| compound | space group | case | method | remark | result |
|---|---|---|---|---|---|
| MgZn5S2Se4 | Cm | neutral Zn vacancy (V_Zn) (site 3 of 5), 24-atom cell | HSE | - | calculated width of the largest electronic gap close to EF 2.473 eV; calculated HOMO-LUMO energy gap ΔEHL 0.000 eV; total spin magnetic moment of the cell 2 Bohr magnetons; largest on-site spin moment 0.345 Bohr magnetons |
| Sr2ZnPBi | P21/m | - | r²SCAN | - | ΔEf -1.00 eV atom⁻¹ |
| AgBiSF2 | Cmcm | (110) face, 11.0 Å film | SG4 | doubtful: it includes the strain energy of another functional's geometry | E_surf 0.24 J m-2 |
| RuPt2 | I4/mmm | - | r2SCAN+SOC | - | mean density of states in a window of roughly ±0.4 eV centred on EF 1.246 states/eV per atom |
| Pt2Si | P-62m | Pt-site Al (Al_Pt) (11-fold site), 16.7% Al | r²SCAN | - | mean density of states in a window of roughly ±0.4 eV centred on EF 0.216 states/eV per atom |
| Cd6SSe2Te3 | P-4m2 | neutral Cd vacancy (V_Cd) (site 1 of 3), 24-atom cell, from the pure elements | TPSS | doubtful: it includes the strain energy of another functional's geometry | formation energy 2.14 eV |
| Co2Cu5 | Immm | - | r²SCAN | - | ΔEf 0.14 eV atom⁻¹ |
| Sc3MnS6 | R3 | Sc-site Hf (Hf_Sc) (site 1 of 3), 1 in 9 | PBEsol+DMFT | - | largest screened d-shell local moment in the paramagnetic phase 4.438 Bohr magnetons; highest instantaneous on-site magnetic moment of the d electrons 4.488 Bohr magnetons |
| TaRhCu4 | F-43m | - | N12 | - | mean density of states in a window of roughly ±0.4 eV centred on EF 0.372 states/eV per atom |
| Zr5C4N | C2/m | C-site Si (Si_C) (site 2 of 2), 1 in 12 | GGA-PBEsol | - | substitution energy E_sub 2.40 eV |
| Ta2CN | P-6m2 | - | OFR2 | doubtful: it includes the strain energy of another functional's geometry | ΔEf -0.88 eV atom⁻¹ |
| ordered GeS0.5Se0.25Te0.25 | R3m | (11-20) face, 9.8 Å film | HSEsol | doubtful: it includes the strain energy of another functional's geometry | E_surf 0.30 J m-2 |
| TiWO3 | C2/m | (100) face, 10.4 Å film | r²SCAN | - | mean nearest-neighbour distance 1.974 angstrom; slab thickness d between the centres of the outermost atoms 10.07 angstrom; shortest interatomic distance 1.788 angstrom |
| HfAuN | R-3m | (11-20) face, 10.5 Å film | HSE | - | calculated minimum direct energy gap 0.608 eV |
| Nb6RhAu | Pm-3 | Nb-site vanadium, 1 in 24 | HSE | - | substitution energy E_sub 0.25 eV |
| ScSbSe | P4/nmm | (110) face, 5.4 Å film | GGA-PBEsol | - | E_surf 0.53 J m-2 |
| Ga2Al5P7 | R3m | P-site Si (Si_P) (site 5 of 7), 1 in 21 | N12 | doubtful: it includes the strain energy of another functional's geometry | substitution energy E_sub 2.80 eV |
| GeCu2O4 | C2/c | Ge-site Zn (Zn_Ge), 1 in 4 | LDA+U | - | total spin magnetic moment of the cell 0.001 Bohr magnetons; largest on-site spin moment 0.514 Bohr magnetons |
| CdZn5S5Se | R3 | neutral Se on the Zn site (Se_Zn) (site 2 of 3), 24-atom cell, from the pure elements | GGA-PBEsol | - | formation energy 3.31 eV |
| ScPt2Zn | I4/mmm | neutral Pt on the Zn site (Pt_Zn), 32-atom cell, from the pure elements | r²SCAN | - | formation energy -0.18 eV |
| ordered NaBr0.2I0.8 | I4/mmm | (110) face, 12.7 Å film | HISS+SOC | - | EA 1.84 eV |
| Nb3Te4 | P63/m | Sn substituting for Nb, 1 in 12 | vdW-DF2 | - | mean density of states in a window of roughly ±0.4 eV centred on EF 0.491 states/eV per atom |
| Sc4AsTe4 | C2/m | neutral Te vacancy (V_Te) (5-fold site), 27-atom cell | r²SCAN | - | mean density of states in a window of roughly ±0.4 eV centred on EF 0.447 states/eV per atom |
| pyrite PdN2 | - | (001) face, 7.3 Å film | vdW-DF-C09 | doubtful | work function Φ 4.35 eV |
| InAl2BAs4 | R3m | (11-20) face, 3.9 Å film | HSE12 | - | calculated minimum direct energy gap 2.591 eV |
| KTaO3 | C2/c | K-site Ba (Ba_K), 1 in 8 | HSE | - | substitution energy E_sub -1.09 eV |
| Ir4Pt5 | I4/mmm | (100) surface, 8.2 Å film | HSE | doubtful: it includes the strain energy of another functional's geometry | E_surf 2.31 J m-2 |
| Ir2Si | Pnma | (100) face, 5.3 Å film | HSEsol | - | work function Φ 5.30 eV |
| ZrTiZnGa | I-4m2 | Zr-site vanadium, 1 in 8 | HSE | - | substitution energy E_sub 0.57 eV |
| Na5CuO2Te | P4/mmm | neutral Cu interstitial (Cu_i), 36-atom cell | r2SCAN+D4 | - | total spin magnetic moment of the cell 1 Bohr magnetons; largest on-site spin moment 0.315 Bohr magnetons |
| In2Ga2PAs3 | Fmm2 | neutral Ga vacancy, 32-atom cell, from the pure elements | HSE | doubtful: it includes the strain energy of another functional's geometry | formation energy 4.39 eV |
| Hf2Zr2VN5 | R-3m | S substituting for N (next to 3 Hf and 3 Zr), 1 in 20 | r²SCAN | - | a-axis length 3.236 angstrom; c 38.72 angstrom; average distance from the impurity site to the 6 nearest atoms 2.481 angstrom |